IrVGe (space group P-6m2) was studied in r²SCAN, where its absolute local spin moment on V including SOC equals 1.62 μ_B.